Computed values

DFT-r2SCAN run on HfO₂ in the orthorhombic Pbcn structure with 12.5% Y and 12.5% Nb substitution on the cation sublattice, cell and ions relaxed to zero stress, single Hf₂₄Y₄Nb₄O₆₄ SQS cell (remark: not checked against measurements) finished: energy relative to the polar o-phase (Pca2_1) = 8.8 meV per formula unit
PBEsol on HSE06 geometries run on α-Al₂O₃, pair made of a substitutional Si impurity at the Al site and an Al vacancy (SiAl–VAl), charge 0, spin 1, about C1 symmetry, nucleus: Al with 6 O at 1.82 to 2.00 Å, 1.94 Å from the atom with the most spin (remark: the isotropic part lacks core polarization) finished: isotropic ²⁷Al HFCC = -9.16 MHz, ²⁷Al anisotropic hyperfine constant b (A∥ = a + 2b) = 0.40 MHz
HSE06 ΔSCF on r2SCAN geometries run on monoclinic InGaZnO₄ (P2/m), substitutional Hf impurity at the In site (HfIn), Ga and Zn ordered in rows, charge +1, on the In site with 6 O at 2.17 to 2.23 Å, atom: O with 1 Ga at 1.88 Å, 2 Zn at 2.00 Å and 1 Hf at 2.33 Å, 2.3 Å from the defect (remark: such values missed their lab check) finished: ΔE_B(O 1s) relative to the same site in the perfect lattice = 0.39 eV, ΔE_B(O 1s) relative to the perfect-crystal O site average = 0.45 eV
RPBE run on hcp Co, Ta–vacancy pair moving on the Co sublattice, path: the lowest for long-range travel (remark: a rival form or path lies close; this method missed its lab check) finished: energy barrier to migration with the cell volume changed hydrostatically by -1.5% = 1.030 eV, energy barrier to migration with the cell volume changed hydrostatically by +1.5% = 0.930 eV, migration barrier E_m (ε_biaxial = -2%, (001) plane) = 1.033 eV, migration barrier E_m (ε_biaxial = +2%, (001) plane) = 0.906 eV, E_m under [100] uniaxial stress at -1% strain (most favourable orientation) = 0.950 eV, E_m under [100] uniaxial stress at +1% strain (most favourable orientation) = 0.942 eV
CCSD(T)//ωB97X-D3(BJ) run on gas-phase DEA reaction RuI₃ + e⁻ → RuI₂ + I⁻ (remark: not checked against measurements) finished: thermochemical onset at 0 K = -1.31 eV
rev-vdW-DF2 run on H₂* → 2 H* on CH₂CHCHCH₂-precovered Ru(0001) (2.0 CH₂CHCHCH₂/nm²), slab area 1.02 × 10⁻¹⁴ cm² per cell (remark: this method missed its lab check on clean surfaces' barriers) finished: activation barrier for the back reaction starting from separately adsorbed products = 0.76 eV, apparent activation energy relative to the gas-phase reactant = -0.37 eV, transition-state destabilisation relative to the clean surface, both energies referenced to the gas (positive = less stable) = 0.12 eV
DD-r2SCAN run on diamond cubic Si, pair made of a substitutional Se impurity and a substitutional Se impurity (SeSi–SeSi), M_tot = 0 μ_B at q = +2, M_tot = 1 μ_B at q = +1 (remark: such barriers missed their lab check, and real ones can be far lower) finished: Marcus activation energy for electron capture by the defect in charge state +2 = 1.86 eV
DFT-PBEsol run on silicon on Sc sites in the Al₃Sc(111) / Ti-terminated TiN(111) coincidence interface, solute coverage 1 atom per 0.87 nm², 1:4 coincidence cell, 0° rotation, TiN strained -3.4% and -3.4% (remark: the same calculation in r2SCAN missed its lab check; an idealized interface, with no sites tried inside the TiN; the conductor would break within itself first) finished: solute-induced change in the work of separation per solute atom in the Rice-Wang model, solute on the Al₃Sc side after fracture (negative = embrittling) = 0.94 eV
CCSD(T)//PBE0-D3(BJ) run on gas-phase reaction BF3(NH3) → BF3 + NH3 finished: BDE at 298 K = 82.3 kJ mol⁻¹
ωB97M-V//ωB97X-D3(BJ) run on gas-phase dissociation Si(iBu)Cl2⁺ → Si(iBu)Cl + Cl⁺ (remark: not checked against measurements) finished: ΔE_diss(0 K) = 9.48 eV
transition-state theory on optB88-vdW//r2SCAN+rVV10 run on bare Cu(111), reaction HfCp(NMe2)3 → C11H22HfN3* + H* (by C-H scission; HfCp(NMe2)3 = (cyclopentadienyl)tris(dimethylamido)hafnium) at a full inhibitor layer of pyrrole (bound by pyrrole → C4H4N* + ½ H2; 4.0 per nm²), 1.48 nm² cell, gas at 10 Pa (remark: not checked against measurements; a product has no bond to the surface, and might desorb; an unconfirmed saddle; the inhibitors move aside, over an unknown barrier; with estimated vibrations) finished: log10 of the reverse rate constant in s⁻¹ at 250 °C = 6.3
rev-vdW-DF2 with HSE06 band edges run on BN (F-43m), Ta on B's site, with the pure elements as reservoirs (remark: not converged with the cell's size; not checked against measurements) finished: defect formation energy E^f for a mid-gap Fermi level = 10.73 eV, energetically most favorable charge state, Fermi level halfway between VBM and CBM = 1 e
DFT-r2SCAN run on monoclinic ZrO₂, diffusion of interstitial Ru, path: the lowest for long-range travel along one line, charge +4 (remark: a rival form or path lies close; the supercell may bias an open shell's anisotropy; not checked against measurements) finished: dE_m/dε for in-plane biaxial strain, (001) plane (ε > 0 in tension) = -149 meV/%, dE_m/dε (uniaxial stress ∥ [100], tensile ε > 0) = 12 meV/%
LAK on r2SCAN geometries run on amorphous oxide with a metal composition of In:Ga:Zn = 3:1:2, O atom (bonded to 1 In, 1 Ga and 2 Zn; 2.99 Å from the defect) at an O vacancy (charge 0; the missing O was bonded to 2 In and 2 Zn; nearest metals Zn at 1.7 Å, In at 2.0 Å, Zn at 2.3 Å, In at 2.5 Å and In at 3.2 Å) (remark: such values missed their lab check; a learned potential made the glass; it may ionize in a larger cell) finished: ¹⁷O quadrupole coupling constant (C_Q) = -2.92 MHz
PBEsol + Boltzmann transport run on bcc Mo(411) with a flat, clean surface, primitive surface cell (remark: the same calculation in r2SCAN missed its lab check) finished: non-specularity 1 − p of electron scattering (0 if specular) = 0.588, current-direction-averaged slope of film resistivity versus inverse thickness per surface, thick-film limit = 7.02 μΩ cm nm, dρ/d(1/t) per surface in the thick-film limit, J ∥ [011̄] = 7.81 μΩ cm nm, dρ/d(1/t) per surface in the thick-film limit, J ∥ [12̄2̄] = 6.23 μΩ cm nm, non-specularity 1 − p of electron scattering, unrelaxed geometry (0 if specular) = 0.557, excess resistivity × film thickness per surface, thick-film limit, assuming completely diffuse surface scattering = 11.94 μΩ cm nm
DFT-PBEsol run on B4 ZnO, substitutional Er impurity at the Zn site (ErZn), in the q = +1 charge state finished: smallest eigenvalue of the on-site force-constant matrix of Er = 16.8 eV/Å², intermediate principal on-site spring constant k_mid of erbium = 21.2 eV/Å², on-site IFC of Er (stiffest axis) = 21.2 eV/Å²
r2SCAN on HSE06 geometries run on rutile TiO₂ (P4₂/mnm), substitutional Cu impurity at the Ti site (CuTi), charge -2, spin 1/2, about C2h symmetry, nucleus: Cu with 6 O at 1.97 to 2.10 Å, part of the defect and with the most spin (remark: transition-metal guests' couplings missed their lab check; much of the isotropic part may be the PAW potential's error; the orbital term is left out, and may be large) finished: Fermi contact contribution to the ⁶³Cu hyperfine coupling = -184 MHz
r2SCAN+rVV10//rev-vdW-DF2 run on reaction AlH(EtCp)* → Al(EtCp)* + H* on Al/Co-terminated CoAl(110) (remark: the same calculation in rev-vdW-DF2 missed its lab check; the slab's lower magnetic state isn't used) finished: intrinsic activation energy of the surface step, from the adsorbed reactant = 0.02 eV
DFT-PBEsol run on polar orthorhombic (Pca21) ZrO2 with Ga on 6.25% of the cation sites and compensating vacancies on 1.56% of the O sites, (111) film at 0% biaxial strain, one quasi-random Zr30Ga2O63 cell, single domain, axis 1 the long one and 3 along the polarization as counted from fluorite (remark: not checked against measurements) finished: elastic stiffness C44 = 66 GPa, elastic stiffness C55 = 58 GPa, elastic stiffness C66 = 94 GPa
HSE06//r2SCAN+rVV10 run on initially bare diamond(100), with symmetric dimers (2×1), after adsorbing 4.0 O per nm², reaction O(g) → O(surface), 1.01 nm² cell (remark: r2SCAN+rVV10 missed its lab check on metals; a rebuilt layer, which a real surface needn't reach; r2SCAN+rVV10's magnetism here may be an artefact) finished: coverage-averaged reaction energy, 0 → this coverage = -5.54 eV
DFT-r2SCAN run on an extra Mo atom in amorphous Ta50Si20N30, relaxed from the largest voids, mean over sites (remark: a learned potential made the glass) finished: net atomic charge of Mo at its resting site from Bader analysis = 0.29 e, Bader volume of Mo at rest = 15.3 Å³, μ(Mo) at the equilibrium site = 0.0 μB, shortest interatomic distance from Mo after relaxation = 2.13 angstrom
r2SCAN-D4//ωB97X-D3(BJ) run on I-atom loss on electron ionization of gaseous ZnI₂ (products: ZnI⁺ + I + 2 e⁻) (remark: not checked against measurements) finished: thermochemical onset at 0 K = 11.67 eV
DFT-r2SCAN run on amorphous In-Ga oxide (In:Ga = 1:1), Ga atom (neighbours O at 1.85, 1.90, 1.95 and 2.02 Å; H at 1.68 Å; nearest metal In at 3.11 Å; 1.68 Å from the defect) at an O vacancy holding one H (charge +1; as H on metal; the missing O was bonded to 1 In and 3 Ga; nearest metals Ga at 1.8 Å, In at 2.0 Å, Ga at 2.5 Å, Ga at 2.7 Å and Ga at 3.0 Å) (remark: such values missed their lab check; a learned potential made the glass) finished: C_Q (e²qQ/h) of ⁷¹Ga = -20.3 MHz, quadrupole asymmetry parameter η = 0.82
HSE06 (relaxed in HSE06) run on substitutional F at the O site in a-InGaZnO with In:Ga:Zn = 4:2:3, fourfold-coordinated O site, originally 1.82 Å from Ga, 1.97 and 2.02 Å from two Zn, 2.26 Å from In, Fermi level at the bottom of the conduction band, ½F₂ and ½O₂ as references (remark: a learned potential made the glass; not checked against measurements; one site in one model) finished: energy of formation for charge state +1 = -0.77 eV, energy of formation for charge state -1 = 0.95 eV
r2SCAN+rVV10//rev-vdW-DF2 run on the reaction CO2* → CO* + O* on Rh(211) precovered with 15.0 O per nm², 1.07 nm² cell (remark: the same calculation in rev-vdW-DF2 missed its lab check on clean surfaces' barriers; the barrier may be too high, as the path starts above the reactants' lowest state; the layer rearranges into a higher form than its reference, and a lower one may exist; the search may have missed a lower arrangement of the layer; the slab's lower magnetic state isn't used) finished: apparent activation energy relative to the gas-phase reactant = 2.02 eV
transition-state theory with Eckart tunneling on PW6B95-D3(BJ)//ωB97X-D3(BJ) run on gas-phase reaction MoH2Cp2 + Si(OH)(OSiH3)3 → MoHCp2(OH) + SiH(OSiH3)3, second reactant: a molecular model of a lone silanol; surface modeled: silica (remark: not checked against measurements) finished: log₁₀ of the rate coefficient in cm³ molecule⁻¹ s⁻¹ at 100 °C in the high-pressure limit = -41.5, log₁₀ of the rate coefficient in cm³ molecule⁻¹ s⁻¹ at 200 °C in the high-pressure limit = -36.4, log₁₀ of the rate coefficient in cm³ molecule⁻¹ s⁻¹ at 300 °C in the high-pressure limit = -33.1, log₁₀ of the rate coefficient in cm³ molecule⁻¹ s⁻¹ at 400 °C in the high-pressure limit = -30.7
ωB97M-V//ωB97X-D3(BJ) run on the gas-phase dissociation BuPO3H2 → CH3CHCH2CH2P(O)(OH)2 + H, parent molecule: butylphosphonic acid (remark: not checked against measurements) finished: bond dissociation energy (BDE) at 0 K = 4.17 eV
ωB97M-V//ωB97X-D3(BJ) run on loss of F⁺ from gas-phase SiF(OH)₂⁺ leaving neutral Si(OH)₂ (remark: not checked against measurements) finished: ΔE_diss(0 K) = 14.48 eV
r2SCAN + Boltzmann transport with a constant relaxation time run on tetragonal Nb₅GaSn₂ (I4/mcm), crystal structure from r2SCAN (remark: this method missed its lab check on Hall coefficients for a constant mean free path) finished: ordinary R_H (B ∥ a, B → 0, 295 K) = 2.31 ×10⁻¹⁰ m³/C, normal Hall coefficient at 295 K in a weak magnetic field parallel to c (negative for n-type conduction) = -17.5 ×10⁻¹⁰ m³/C, directional mean of the ordinary Hall coefficient for ω_cτ ≪ 1 at 295 K (R_H < 0 for electrons) = -4.30 ×10⁻¹⁰ m³/C
ωB97M(2)//PBE0-D3(BJ) run on gas-phase reaction Zr(OMe)4(NHMe2) → Zr(OMe)4 + HNMe2 (remark: not checked against measurements) finished: BDE at 298 K = 70.6 kJ mol⁻¹
HSE06 ΔSCF on r2SCAN+rVV10 geometries run on α-cristobalite SiO₂(101) with 4.9 Q³ silanols/nm², O atom (in C4H13N2OSn; bonded to H and Sn; accepting an H bond from O, donating an H bond to O) of the adsorbed product of the step O-Sn(NMe2)3* + H2O → O-Sn(NMe2)2(OH)* + HNMe2 (earlier: Sn(NMe2)4 binds at O-H and loses NMe2 as HNMe2), surface coverage 0.61 nm⁻² (remark: not checked against measurements; the product may have lower forms) finished: O 1s binding energy shift relative to O bonded to 2 H in gas-phase H₂O = -2.15 eV
PBEsol on rescaled r2SCAN geometries run on tetragonal TaAs (I4₁md), freestanding 0.67 nm thick membrane with (112) surface orientation, made, Ta-terminated upper face, dissimilar lower face, 6 atomic layers, I ∥ [11̄0] at 300 K (remark: not checked against measurements; functionals differ widely on its moments; very sensitive to the Fermi level) finished: ballistic conductance divided by width (G_b/W) = 2.69 G₀/nm, ballistic electrical conductance divided by cross-section area = 0.311 ×10¹⁵ S/m², conductance per unit cross section relative to bulk in the ballistic limit = 7.10, fraction of bulk conductivity at the same constant scattering time = 2.43